Computed values

Compound & Symmetry & Theory & Average volume per atom [Å3/atom] \\
\hline
Ag3AuRu2(SO4)6 & P-1, triclinic & r²SCAN & 13.1 \\
Tb6ThSe8 & C2/m & r²SCAN & 25.1 \\